When monoclinic C10H6CdN10O6 in C2/c is calculated with r2SCAN+rVV10, the shortest C–H bond length is 1.08 angstrom, the shortest O–N bond length is 1.23 angstrom, the smallest nitrogen–nitrogen separation d_min is 1.30 angstrom, the shortest C–N bond length is 1.33 angstrom and the shortest Cd–O bond length is 2.40 angstrom.

When Cu3Ag in P21/m is calculated with DFT-r2SCAN, the smallest copper–copper separation d_min is 2.47 angstrom and the shortest Cu–Ag bond length is 2.68 angstrom.

We ran r2SCAN+rVV10 on trigonal CsKHg2SbAs in P3m1 and found that its shortest Hg–As bond length is 2.72 angstrom, its shortest Hg–Sb bond length is 2.73 angstrom, its shortest K–Hg bond length is 3.54 angstrom and its shortest Cs–As bond length is 3.85 angstrom.

We ran r2SCAN+rVV10 on orthorhombic C5H9N2O8Tb in C222_1 and found that its shortest N–H bond length is 1.02 angstrom, its shortest H–C bond length is 1.09 angstrom, its shortest C–O bond length is 1.25 angstrom and its shortest Tb–O bond length is 2.29 angstrom.

When monoclinic Pd8AuSe2 in Cm is calculated with DFT-r2SCAN, the shortest Pd–Se bond length is 2.50 angstrom and the shortest Pd–Au bond length is 2.72 angstrom.

We ran DFT-r2SCAN on Sr4ThN4 in C2/m and found that its shortest Sr–N bond length is 2.51 angstrom and its shortest Th–N bond length is 2.51 angstrom.

We ran DFT-r2SCAN on monoclinic Ca2N2At in C2/c and found that its smallest nitrogen–nitrogen separation d_min is 1.33 angstrom, its shortest Ca–N bond length is 2.25 angstrom and its shortest Ca–At bond length is 3.36 angstrom.

When triclinic Ni2Cu3Al3 in P-1 is calculated with DFT-r2SCAN, the shortest Ni–Al bond length is 2.41 angstrom, the shortest Ni–Cu bond length is 2.49 angstrom and the shortest Cu–Al bond length is 2.50 angstrom.